Task: estimate the DFT (PBEsol) result for a sheet of HfZrTi2Se8.
Answer: energy of mixing from HfTiSe4 and ZrTiSe4 as such sheets 0.117 meV/atom